DFT (PBEsol) predicts that Mg2Pd3Zn (P4/mmm) has an elastic constant C33 of 141.8 GPa, an elastic constant C44 of 73.59 GPa, a Drude plasma energy (mean over directions) of 6.553 eV, a Drude plasma energy (in the basal plane) of 6.054 eV, a Drude plasma energy (along c) of 7.449 eV and a resistivity times mean free path, ρλ (mean over directions) of 12.45 10⁻¹⁶ Ω m².
DFT (r2SCAN) gives trigonal B2 Ga1 N1 Sb2 (P3m1) an elastic constant C33 of 253.2 GPa, an elastic constant C44 of 59.54 GPa, a Poisson's ratio (Hill average) of 0.220, a longitudinal speed of sound in a polycrystal of 5.812 km/s, a transverse speed of sound in a polycrystal of 3.482 km/s and an elastic Debye temperature of 452.3 K.
DFT (PBEsol) predicts that Mg3Pt2Au (P4/mmm) has an elastic constant C33 of 141.8 GPa, an elastic constant C44 of 77.07 GPa, a Poisson's ratio (Hill average) of 0.308, a longitudinal speed of sound in a polycrystal of 4.056 km/s, a transverse speed of sound in a polycrystal of 2.137 km/s and an elastic Debye temperature of 282.5 K.
DFT (PBEsol) gives tetragonal LaCuZnGa₂ intermetallic (I4̄m2) an elastic constant C33 of 131.6 GPa, an elastic constant C44 of 48.31 GPa, a Poisson's ratio (Hill average) of 0.280, a longitudinal speed of sound in a polycrystal of 4.547 km/s, a transverse speed of sound in a polycrystal of 2.514 km/s and an elastic Debye temperature of 315.9 K.
DFT (PBEsol) predicts that Rb4BeP2 (R-3m) has an elastic constant C33 of 41.47 GPa, an elastic constant C44 of 4.70 GPa, a Poisson's ratio (Hill average) of 0.300, a longitudinal speed of sound in a polycrystal of 3.122 km/s, a transverse speed of sound in a polycrystal of 1.670 km/s and an elastic Debye temperature of 169.9 K.
hybrid DFT (HSE06) predicts that In3GaSb4 (P-4m2) has an elastic constant C33 of 70.12 GPa, an elastic constant C44 of 32.66 GPa, a Poisson's ratio (Hill average) of 0.264, a Vickers hardness (empirical estimate) of 3.867 GPa, a longitudinal speed of sound in a polycrystal of 3.783 km/s and a transverse speed of sound in a polycrystal of 2.142 km/s.
DFT (PBEsol) gives Zr2IrNi3 (R-3m) an elastic constant C33 of 337.3 GPa, an elastic constant C44 of 99.73 GPa, a Poisson's ratio (Hill average) of 0.303, a longitudinal speed of sound in a polycrystal of 5.595 km/s, a transverse speed of sound in a polycrystal of 2.976 km/s and an elastic Debye temperature of 408.4 K.
DFT (PBEsol) predicts that hexagonal titanium zinc nitride Ti₃ZnN₂ (P6₃/mmc) has an elastic constant C33 of 274.1 GPa, an elastic constant C44 of 111.7 GPa, a Poisson's ratio (Hill average) of 0.229, a longitudinal speed of sound in a polycrystal of 7.692 km/s, a transverse speed of sound in a polycrystal of 4.563 km/s and an elastic Debye temperature of 663.9 K.
DFT (r2SCAN) predicts that tetragonal Ti₃Cu intermetallic (P4/mmm) has an elastic constant C33 of 168.8 GPa, an elastic constant C44 of 75.77 GPa, a Poisson's ratio (Hill average) of 0.313, a longitudinal speed of sound in a polycrystal of 6.007 km/s, a transverse speed of sound in a polycrystal of 3.133 km/s and an elastic Debye temperature of 416.5 K.
vdW-DF3-opt1 gives trigonal strontium silver selenide SrAg₂Se₂ (P3̄m1) an elastic constant C33 of 88.17 GPa, an elastic constant C44 of 12.55 GPa, a Poisson's ratio (Hill average) of 0.356, a longitudinal speed of sound in a polycrystal of 3.572 km/s, a transverse speed of sound in a polycrystal of 1.689 km/s and an elastic Debye temperature of 196.9 K.
DFT (PBEsol) gives tetragonal yttrium palladium zinc silicide YPdZnSi₂ (I4̄m2) an elastic constant C33 of 231.8 GPa, an elastic constant C44 of 87.69 GPa, a Drude plasma energy (mean over directions) of 4.360 eV, a Drude plasma energy (in the basal plane) of 4.551 eV, a Drude plasma energy (along c) of 3.951 eV and a resistivity times mean free path, ρλ (mean over directions) of 20.54 10⁻¹⁶ Ω m².
DFT (PBEsol) predicts that rhombohedral C3 N1 Nb6 (R3) has an elastic constant C33 of 434.9 GPa, an elastic constant C44 of 120.3 GPa, a Poisson's ratio (Hill average) of 0.303, a longitudinal speed of sound in a polycrystal of 7.472 km/s, a transverse speed of sound in a polycrystal of 3.974 km/s and an elastic Debye temperature of 568.2 K.
DFT (PBEsol) predicts that tetragonal Ag2 Al1 B1 O4 (I4̄) has an elastic constant C33 of 184.2 GPa, an elastic constant C44 of 41.83 GPa, a Poisson's ratio (Hill average) of 0.386, a longitudinal speed of sound in a polycrystal of 5.876 km/s, a transverse speed of sound in a polycrystal of 2.537 km/s and an elastic Debye temperature of 386.6 K.
DFT (PBEsol) predicts that hexagonal As1 C2 Se1 V4 (P6̄m2) has an elastic constant C33 of 335.1 GPa, an elastic constant C44 of 139.5 GPa, a Poisson's ratio (Hill average) of 0.264, a longitudinal speed of sound in a polycrystal of 7.341 km/s, a transverse speed of sound in a polycrystal of 4.156 km/s and an elastic Debye temperature of 606.7 K.
DFT (PBEsol) gives tetragonal ordered Mo₀.₅W₁.₅Nb (P4/mmm) an elastic constant C33 of 454.6 GPa, an elastic constant C44 of 105.2 GPa, a Poisson's ratio (Hill average) of 0.308, a longitudinal speed of sound in a polycrystal of 5.467 km/s, a transverse speed of sound in a polycrystal of 2.879 km/s and an elastic Debye temperature of 379.2 K.
DFT (r2SCAN) gives tetragonal AgLa₂Y intermetallic (P4/mmm) an elastic constant C33 of 52.41 GPa, an elastic constant C44 of 23.73 GPa, a Poisson's ratio (Hill average) of 0.334, a longitudinal speed of sound in a polycrystal of 2.921 km/s, a transverse speed of sound in a polycrystal of 1.457 km/s and an elastic Debye temperature of 155.3 K.